| compound | symmetry | case | theory | remark | result |
|---|---|---|---|---|---|
| ScInSe2 | R3m | Sc on In's site | r2SCAN+rVV10 with HSE06 band edges | further charges may be stable | unpaired electrons (charge +1) 1; unpaired electrons (charge 0) 0.00 |
| scheelite O4SrW | - | O vacancy defect (VO) | r2SCAN with HSE06 band edges | further charges may be stable | unpaired electrons (charge +2) 0.00; unpaired electrons (charge +1) 1; unpaired electrons (charge 0) 0.00 |
| cubic SSe7Zn8 | F-43m, No. 216 | native Se interstitial (Se_i) | r2SCAN with HSE06 band edges | - | unpaired electrons (charge +2) 0.00; unpaired electrons (charge +1) 1; unpaired electrons (charge 0) 0.00 |
| orthorhombic CuMgO4V | Cmcm, No. 63 | Al-for-Mg substitution (Al_Mg) | r2SCAN with HSE06 band edges | further charges may be stable | unpaired electrons (charge +1) 0.00; unpaired electrons (charge 0) 1 |
| tetragonal Se4TeZn5 | I-4m2, No. 119 | Se-on-Zn antisite (SeZn), at (0, 0, 0.19) on a 4e lattice site | r2SCAN with HSE06 band edges | - | unpaired electrons (charge +2) 0.00; unpaired electrons (charge +1) 1; unpaired electrons (charge 0) 0.00; unpaired electrons (charge -2) 0.00 |
| In2(CN2)3 | R-3c | Sn on In's site | r2SCAN with HSE06 band edges | - | unpaired electrons (charge +1) 0.00; unpaired electrons (charge 0) 1; unpaired electrons (charge -1) 0.00 |
| monoclinic B4BaBi2O10 | P21/c, No. 14 | Be-for-B substitution (BeB), at (0.2, 0.13, 0.66) on a 4e lattice site | r2SCAN with HSE06 band edges | further charges may be stable | unpaired electrons (charge 0) 1; unpaired electrons (charge -1) 0.00 |
| Sr2MgTeO6 | C2/m | Sr on Mg's site | r2SCAN with HSE06 band edges | - | unpaired electrons (charge +1) 1; unpaired electrons (charge 0) 0.00 |
| Sc3GaO6 | R-3 | Ni on Sc's site | r2SCAN with HSE06 band edges | - | unpaired electrons (charge -3) 0.00 |
| monoclinic La2O5Si | C2/c, No. 15 | O vacancy defect (VO), at (0, 0.25, 0.25) on a 4e lattice site | r2SCAN with HSE06 band edges | further charges may be stable | unpaired electrons (charge +2) 0.00; unpaired electrons (charge +1) 1; unpaired electrons (charge 0) 0.00 |
| trigonal MoS3SeW | P3m1, No. 156 | S vacancy defect (VS), 1b position, fractional coordinates 1/3, 2/3, 0.43 | r2SCAN+rVV10 with HSE06 band edges | - | unpaired electrons (charge 0) 0.00; unpaired electrons (charge -1) 1; unpaired electrons (charge -2) 0.00 |
| beta-AlGaO3 | - | Al vacancy defect (VAl) | r2SCAN with HSE06 band edges | - | unpaired electrons (charge -2) 1; unpaired electrons (charge -3) 0.00 |